Computed values

Calculations on ordered W0.75Mo0.25O3 in I4mm (+1.6% uniaxial deformation along [001]) with DFT (PBEsol) yield an energy relative to the unstrained structure of 1.480 meV atom⁻¹ and an applied uniaxial stress (σ > 0 for tension) of 2.244 GPa. Calculations on Pb2SnTiO6 in P4mm with DFT (PBE) yield a bulk modulus B_0 of 71 GPa.